Calculated properties

formula; space group; case; functional; remark; result
bixbyite Y2O3; -; nearest-neighbor V_Y–Zr_Y pair, charge -1, spin 1/2, on the Y site with 6 O at a mean 2.28 Å and the Y site with 6 O at a mean 2.28 Å, about C1 symmetry, nucleus: Zr with 6 O at 1.98 to 2.28 Å, part of the defect, 5.71 Å from the atom with the most spin; DD-PBE0 on HSE06 geometries; this charge is never the stable one; "⁹¹Zr nuclear quadrupole coupling constant (NQCC) -34.5 MHz; integrated spin magnetization in the atom's Voronoi volume 0.000 electrons"
otherwise clean InN(10-10); -; "reaction GaCl3(g) + NH2* → NH(GaCl2)* + HCl(g) (exchange with a surface group; the two bonds swap partners) at a surface In atom, a neighbouring N bears H, 1.61 nm² cell"; rev-vdW-DF2//r2SCAN+rVV10; "not checked against measurements; a lower path may exist; no saddle was found; the surface rearranged as it relaxed"; Ea (relative to the adsorbed state) 3.59 eV
an O vacancy near the interface of SiO2 on the polar faces of 4H-SiC (model 3); -; 0.8 Å into the amorphous SiO2 from interface 1, the Si face, (0001), of 4H-SiC against SiO2, at a site bonded to 2 Si; HISS; "one site in one model; the carrier is trapped on other atoms nearby; the same calculation in HSE06 missed its lab check"; effective correlation energy U for defect charge q = 0 4.84 eV
Ge; -; Co_Ge center, at the measured lattice, charge -1, spin 1, about C3v symmetry, nucleus: Ge with 4 Ge at 2.44 to 2.46 Å, 3.98 Å from the atom with the most spin, mean of 6 alike; r2SCAN on HSE06 geometries; sensitive to the k-mesh; integrated spin magnetization in the atom's Voronoi volume 0.018 electrons
an extra Mg atom in amorphous ZrO2; -; charge +2, mean over cells; r²SCAN; "not checked against measurements; a learned potential made the glass"; migration barrier over 10 Å from the lowest-energy site 3.18 eV
amorphous Al3O3N; -; one Ne atom, at one cell's lowest site, centred 2.51 Å from the nearest atom of the undisturbed glass, closest contact Ne to O 2.61 Å, at rest; r2SCAN+rVV10; a learned potential made the glass; "q_Bader(Ne) -0.04 e; max. atomic displ. (host atoms) 0.10 Å; strain energy stored in the glass 0.03 eV"
bare m-HfO2(001) surface; -; "surface Hf atom (bonded to 4 O and 2 H, and to Si of the adsorbate; 0.8 Å below the adsorbate-free surface's top heavy atom) beside intact adsorbed SiH4, coverage 0.95 per nm²"; r2SCAN+rVV10; "the surface is metastable, as it has a lower form; at best metastable, as a reacted form is lower; a bond of the surface opens"; "minimum Hf–O bond length 1.90 Å; d_max(Hf–O) 2.19 Å; minimum Hf–H bond length 2.05 Å; d_max(Hf–H) 2.08 Å; surface–adsorbate Hf–Si bond length 2.93 Å"
Pd2Si; P-62m; Ni_Pd center, the lowest of the inequivalent sites, rich limits set by the pure elements or spontaneous vacancies, ignoring other compounds; r²SCAN; not checked against measurements; "defect formation energy of dissolved Ni, Pd-rich chemical potentials, bulk Ni reference 0.34 eV; defect formation energy of dissolved Ni, Si-rich chemical potentials, bulk Ni reference -0.70 eV"
ordered AlSb0.75As0.25; P-43m; N_As center, an ordered alloy; r2SCAN+rVV10 with HSE06 band edges; -; sole stable charge state 0.00 e
clean NiAl(110) surface; -; ordered monolayer of the phosphonic acid C7H9O3P (R-PO(OH)2 → RPO3H* + ½ H2, R = benzyl), 3.46 molecules per nm², 2 per cell; optB88-vdW on rev-vdW-DF2 geometries; "not checked against measurements; noisy by about 0.05 eV"; WF of the uncoated surface 4.89 eV
amorphous InGaZnO4 with 6.9 OH per nm²; -; "band of the bend of OH bonded to In and Zn (the higher in wavenumber of 2 such; one mode per cell) at the reacting site after the step O-H* + O-SiH2(NEt2)* → (O)2SiH2* + HNEt2 (earlier: SiH2(NEt2)2 binds at O-H and loses NEt2 as HNEt2), 1.2 nm² cell"; GGA-PBEsol; "such values missed their lab check in r2SCAN+rVV10; one small patch, and a learned potential made the glass; the product may have lower forms"; harmonic wavenumber 868 cm-1
reaction H2* → 2 H* on H-precovered (17.9 nm⁻²), Co/Si-terminated CoSi(100); -; 1.17 nm² cell; harmonic transition-state theory on rev-vdW-DF2; "this method missed its lab check on clean surfaces' barriers; getting through the layer probably has a higher barrier"; "log₁₀ of the forward rate constant kf (s⁻¹) at 200 °C 9.3; log₁₀ of the forward rate constant kf (s⁻¹) at 300 °C 9.4; log₁₀ of the forward rate constant kf (s⁻¹) at 400 °C 9.5; lg(k_rev/s⁻¹) at 300 °C, site-normalised, unit coverages 13.1; log10 of the reactive sticking probability at 300 °C, assuming no blocking by the layer -2.3"
gas-phase dissociation W(CO)4(thf)⁻ → W(CO)4⁻ + THF; -; thf: tetrahydrofuran; ωB97M-V//ωB97X-D3(BJ); not checked against measurements; ΔE_diss(0 K) 0.69 eV
Cu; Fm-3m; (111) cleavage through a layer of substitutional Ag on Cu sites, 6.03 Ag per nm² or 1 per 3 primitive cells of the plane, neutral cell, cut between atomic planes 2.06 Å apart; r²SCAN; -; "decohesion energy without relaxation at a separation of 0.25 Å beyond the equilibrium interplanar spacing 0.246 J m-2; decohesion energy without relaxation at a separation of 0.45 Å beyond the equilibrium interplanar spacing 0.607 J m-2; decohesion energy without relaxation at a separation of 0.65 Å beyond the equilibrium interplanar spacing 0.983 J m-2; decohesion energy without relaxation at a separation of 0.9 Å beyond the equilibrium interplanar spacing 1.402 J m-2; decohesion energy without relaxation at a separation of 1.4 Å beyond the equilibrium interplanar spacing 2.009 J m-2; decohesion energy without relaxation at a separation of 2.2 Å beyond the equilibrium interplanar spacing 2.495 J m-2"
Mo((CH3)3CN)2(N(CH3)2)2 adsorbed on Mo(321) precovered with 5.4 CO per nm²; -; 1.67 nm² cell; rev-vdW-DF2; -; "shortest Mo(adsorbate)–Mo(surface) bond length 2.54 Å; shortest adsorbate-to-substrate N–Mo bond distance 2.04 Å; longest carbon-carbon bond length in the adsorbate 1.54 Å; longest molybdenum-nitrogen bond length in the adsorbate 2.21 Å; longest carbon-nitrogen bond length in the adsorbate 1.52 Å"
OSG (SiCOH) with one methyl group per Si atom (modeled as Si22C22O33H66); -; reaction Si-O + CH3OH → Si-OCH3 + H-O of one molecule with one Si-O bond, at one 1.62 Å bond picked as typical, with the attacked Si bonded to 3 O and 1 C, and the leaving O to 2 Si at an angle of 132° to the bond; r2SCAN+rVV10; "this method missed its lab check on reaction energies; the glass is a bond-switching model"; "Gibbs free energy of reaction at 25 °C with each gas at 1 bar 0.82 eV; Gibbs free energy of reaction at 400 °C with each gas at 1 bar 1.48 eV; Gibbs free energy of reaction at 900 °C with each gas at 1 bar 2.29 eV"